PBEsol + Landauer transport gives O at the Σ27 (115)[1-10] symmetric tilt grain boundary in fcc Cu (interstitial site, solute coverage 3.01 atoms/nm²) (remark: the same calculation in r2SCAN missed its lab check on pure metals' clean boundaries; may depend on the cell's size; may not be converged) a ΔRA relative to the clean boundary of 0.236 fΩ m², a specific resistance of 0.357 fΩ m², a mean reflection coefficient for electrons of 28.8 % and an area-normalized Landauer conductance of 0.8062 ×10¹⁵ S/m².
LAK + Landauer transport gives Sn solute at the bcc Mo Σ3 (110) twist boundary (substitutional at Mo site, 1.19 solute atoms/nm²) (remark: the same calculation in r2SCAN missed its lab check on pure metals' clean boundaries; may not be converged) a ΔRA relative to the clean boundary of 0.187 fΩ m², a specific resistance of 0.979 fΩ m², a mean reflection coefficient for electrons of 52.1 % and an area-normalized Landauer conductance of 0.5325 ×10¹⁵ S/m².
LAK + Landauer transport predicts that an O guest atom in an interstitial hole of the asymmetric 64° (8 -9 1 12)/(3 2 -5 -18) grain boundary of A3 (hcp) Ru (site ranked 47 of 159 by stability with a machine-learned interatomic potential (1 = most stable), 0.8 solute atoms/nm²) (remark: the same calculation in r2SCAN missed its lab check on pure metals' clean boundaries) has a ΔRA relative to the clean boundary of 0.024 fΩ m², a specific resistance of 0.723 fΩ m², an average electron reflection coefficient, incident from the (8 -9 1 12) grain of 54.7 %, an average electron reflection coefficient, incident from the (3 2 -5 -18) grain of 56.5 % and an area-normalized Landauer conductance of 0.7693 ×10¹⁵ S/m².